Relaxed structures from a DFT study of these cases:
- In in place of one Ru atom in the top plane of the Ru(10-11) surface
- In in place of one Ru atom 0.3 Å below the Ru(10-11) surface
- In in place of one Ru atom 2.3 Å below the Ru(10-11) surface
- In in place of one Ru atom 4.4 Å below the Ru(10-11) surface

They can include metastable forms, forms that only their symmetry keeps from distorting, and reference structures, such as a clean host or a free molecule. Many lattices were held, and may come from another functional. Learned potentials proposed many of the starting structures, and made any amorphous part.

A slab (1 In and 59 Ru atoms), relaxed in rev-vdW-DF2 with the first 20 atoms held:
60
Lattice="8.3445 0 0 -2.6488 7.9129 0 0 0 24.1" pbc="T T F"
Ru 7.756 1.501 5.5
Ru 5.557 3.083 5.5
Ru 3.358 4.666 5.5
Ru 1.16 6.248 5.5
Ru -1.039 7.831 5.5
Ru 4.023 0.952 5.843
Ru 1.825 2.535 5.843
Ru -0.374 4.117 5.843
Ru 5.772 5.7 5.843
Ru 3.573 7.283 5.843
Ru 5.997 1.376 7.556
Ru 3.798 2.958 7.556
Ru 1.6 4.541 7.556
Ru -0.599 6.123 7.556
Ru 5.547 7.706 7.556
Ru 2.264 0.827 7.899
Ru 0.066 2.41 7.899
Ru 6.212 3.992 7.899
Ru 4.013 5.575 7.899
Ru 1.814 7.158 7.899
Ru 4.239 1.251 9.62
Ru 2.038 2.832 9.618
Ru -0.159 4.417 9.62
Ru 5.987 5.995 9.616
Ru 3.785 7.581 9.616
Ru 0.507 0.705 9.967
Ru 6.651 2.286 9.961
Ru 4.451 3.867 9.956
Ru 2.254 5.448 9.956
Ru 0.056 7.033 9.961
Ru 2.478 1.12 11.662
Ru 0.275 2.705 11.662
Ru 6.429 4.296 11.665
Ru 4.226 5.872 11.664
Ru 2.033 7.46 11.665
Ru 7.095 0.578 12.011
Ru 4.883 2.163 12.025
Ru 2.694 3.743 12.024
Ru 0.501 5.317 12.026
Ru -1.704 6.912 12.011
Ru 0.707 0.982 13.741
Ru 6.867 2.573 13.758
Ru 4.672 4.166 13.754
Ru 2.468 5.753 13.754
Ru 0.26 7.328 13.758
Ru 5.325 0.452 14.084
Ru 3.131 2.026 14.056
Ru 0.927 3.613 14.056
Ru -1.262 5.193 14.084
Ru 4.88 6.78 14.072
Ru 7.321 0.896 15.738
Ru 5.101 2.471 15.743
Ru 0.724 5.621 15.743
Ru -1.474 7.227 15.738
Ru 2.973 4.131 15.767
Ru 3.61 0.29 16.048
Ru -0.87 3.515 16.048
Ru 5.344 5.066 16.019
Ru 3.108 6.676 16.02
In 1.44 2 16.6

A slab (1 In and 59 Ru atoms), relaxed in rev-vdW-DF2 with the first 20 atoms held:
60
Lattice="8.3445 0 0 -2.6488 7.9129 0 0 0 24.1" pbc="T T F"
Ru 7.756 1.501 5.5
Ru 5.557 3.083 5.5
Ru 3.358 4.666 5.5
Ru 1.16 6.248 5.5
Ru -1.039 7.831 5.5
Ru 4.023 0.952 5.843
Ru 1.825 2.535 5.843
Ru -0.374 4.117 5.843
Ru 5.772 5.7 5.843
Ru 3.573 7.283 5.843
Ru 5.997 1.376 7.556
Ru 3.798 2.958 7.556
Ru 1.6 4.541 7.556
Ru -0.599 6.123 7.556
Ru 5.547 7.706 7.556
Ru 2.264 0.827 7.899
Ru 0.066 2.41 7.899
Ru 6.212 3.992 7.899
Ru 4.013 5.575 7.899
Ru 1.814 7.158 7.899
Ru 4.239 1.25 9.62
Ru 2.042 2.837 9.626
Ru -0.16 4.417 9.62
Ru 5.987 5.995 9.61
Ru 3.785 7.58 9.611
Ru 0.511 0.709 9.961
Ru 6.652 2.287 9.96
Ru 4.452 3.863 9.956
Ru 2.25 5.448 9.956
Ru 0.057 7.034 9.96
Ru 2.483 1.13 11.665
Ru 0.283 2.712 11.665
Ru 6.412 4.285 11.681
Ru 4.23 5.876 11.658
Ru 2.029 7.44 11.681
Ru 7.094 0.582 12.005
Ru 4.893 2.155 12.019
Ru 2.699 3.749 12.02
Ru 0.491 5.323 12.019
Ru -1.699 6.912 12.005
Ru 0.715 0.993 13.73
Ru 4.656 4.174 13.738
Ru 2.481 5.739 13.738
Ru 6.864 2.576 13.752
Ru 0.265 7.326 13.751
Ru 4.876 6.773 14.048
Ru 5.322 0.448 14.079
Ru 3.105 2.026 14.075
Ru 0.936 3.587 14.075
Ru -1.263 5.188 14.079
Ru 7.287 0.895 15.738
Ru 5.156 2.487 15.75
Ru 0.723 5.678 15.75
Ru -1.463 7.194 15.738
Ru 3.568 0.329 16.03
Ru 1.3 1.806 16.03
Ru -0.82 3.487 16.03
Ru 5.302 5.14 16.042
Ru 3.192 6.659 16.042
In 2.844 3.95 16.482

A slab (1 In and 59 Ru atoms), relaxed in rev-vdW-DF2 with the first 20 atoms held:
60
Lattice="8.3445 0 0 -2.6488 7.9129 0 0 0 24.1" pbc="T T F"
Ru 7.756 1.501 5.5
Ru 5.557 3.083 5.5
Ru 3.358 4.666 5.5
Ru 1.16 6.248 5.5
Ru -1.039 7.831 5.5
Ru 4.023 0.952 5.843
Ru 1.825 2.535 5.843
Ru -0.374 4.117 5.843
Ru 5.772 5.7 5.843
Ru 3.573 7.283 5.843
Ru 5.997 1.376 7.556
Ru 3.798 2.958 7.556
Ru 1.6 4.541 7.556
Ru -0.599 6.123 7.556
Ru 5.547 7.706 7.556
Ru 2.264 0.827 7.899
Ru 0.066 2.41 7.899
Ru 6.212 3.992 7.899
Ru 4.013 5.575 7.899
Ru 1.814 7.158 7.899
Ru 4.232 1.249 9.631
Ru 2.046 2.843 9.63
Ru -0.159 4.409 9.631
Ru 5.981 5.993 9.6
Ru 3.784 7.574 9.601
Ru 0.504 0.701 9.969
Ru 6.651 2.282 9.955
Ru 4.455 3.87 9.969
Ru 2.256 5.454 9.969
Ru 0.052 7.031 9.955
Ru 2.512 1.128 11.636
Ru 0.273 2.74 11.636
Ru 6.432 4.274 11.682
Ru 4.231 5.878 11.686
Ru 2.011 7.456 11.682
Ru 7.043 0.561 11.968
Ru 4.898 2.171 12.029
Ru 2.697 3.746 12.04
Ru 0.504 5.333 12.03
Ru -1.704 6.856 11.968
In 0.715 0.994 13.75
Ru 6.829 2.622 13.787
Ru 4.687 4.169 13.771
Ru 2.466 5.769 13.771
Ru 0.318 7.308 13.787
Ru 5.369 0.46 14.11
Ru 3.189 2.073 14.133
Ru 0.954 3.682 14.133
Ru -1.268 5.238 14.11
Ru 4.839 6.723 14.112
Ru 7.308 0.942 15.847
Ru 5.14 2.484 15.797
Ru 2.909 4.042 15.793
Ru 0.724 5.664 15.797
Ru -1.427 7.228 15.847
Ru 3.599 0.326 16.055
Ru -0.834 3.517 16.056
Ru 5.329 5.093 16.067
Ru 3.138 6.671 16.067
Ru 1.426 1.98 16.183

A slab (1 In and 59 Ru atoms), relaxed in rev-vdW-DF2 with the first 20 atoms held:
60
Lattice="8.3445 0 0 -2.6488 7.9129 0 0 0 24.1" pbc="T T F"
Ru 7.756 1.501 5.5
Ru 5.557 3.083 5.5
Ru 3.358 4.666 5.5
Ru 1.16 6.248 5.5
Ru -1.039 7.831 5.5
Ru 4.023 0.952 5.843
Ru 1.825 2.535 5.843
Ru -0.374 4.117 5.843
Ru 5.772 5.7 5.843
Ru 3.573 7.283 5.843
Ru 5.997 1.376 7.556
Ru 3.798 2.958 7.556
Ru 1.6 4.541 7.556
Ru -0.599 6.123 7.556
Ru 5.547 7.706 7.556
Ru 2.264 0.827 7.899
Ru 0.066 2.41 7.899
Ru 6.212 3.992 7.899
Ru 4.013 5.575 7.899
Ru 1.814 7.158 7.899
Ru 4.224 1.254 9.628
Ru 2.071 2.842 9.577
Ru -0.161 4.449 9.577
Ru 5.994 5.986 9.627
Ru 3.792 7.587 9.634
Ru 0.501 0.651 9.932
Ru 6.604 2.264 9.931
Ru 4.456 3.88 9.972
Ru 2.257 5.454 9.979
Ru 0.067 7.04 9.972
Ru 2.533 1.099 11.695
In 0.288 2.719 11.707
Ru 6.384 4.335 11.696
Ru 4.247 5.872 11.682
Ru 2.02 7.475 11.682
Ru 7.056 0.531 12.03
Ru 4.911 2.172 12.039
Ru -1.7 6.93 12.039
Ru 2.76 3.786 12.058
Ru 0.514 5.403 12.058
Ru 0.731 0.975 13.845
Ru 6.837 2.586 13.844
Ru 4.693 4.169 13.804
Ru 2.47 5.752 13.784
Ru 0.262 7.357 13.803
Ru 5.323 0.447 14.108
Ru 3.125 2.042 14.115
Ru -1.256 5.194 14.116
Ru 4.879 6.775 14.107
Ru 0.969 3.666 14.202
Ru 7.321 0.897 15.777
Ru 5.133 2.489 15.779
Ru 2.947 4.085 15.812
Ru 0.737 5.675 15.812
Ru -1.471 7.242 15.778
Ru 3.576 0.346 16.074
Ru 1.384 1.92 16.093
Ru -0.819 3.506 16.093
Ru 5.338 5.085 16.074
Ru 3.124 6.661 16.069
